Formula; System; Functional; Remark; Maximum deposition temperature within the ALD window, scanned from 50 to 400 °C [°C]
thermal ALD of Rh on Rh(211) from RhCp(CO)2, then O3, then H2; doses: 10 Pa for 2 s then 100 Pa for 10 s then 100 Pa for 10 s, with 5 s purges; a mean-field microkinetic model on optB88-vdW//rev-vdW-DF2 (worse than guessing on published processes); "this model missed its lab check; every site acts as a step edge in the model; the precursor already loosens a ligand as it lands; the model has no sink for the precursor's carbon, so any that stays limits growth; no sign that the precursor is stable; saturation is unsure, as dense layers rebuild the surface"; 400
thermal ALD of Pt on Pt(111) from Pt(acac)2, then CH3CH2I, then H2; doses: 10 Pa for 2 s then 100 Pa for 10 s then 100 Pa for 10 s, with 5 s purges, acac: acetylacetonate; a mean-field microkinetic model on optB88-vdW//rev-vdW-DF2 (worse than guessing on published processes); "this model missed its lab check; the model has no sink for the precursor's carbon, so any that stays limits growth; no sign that the precursor is stable; the window has gaps"; 350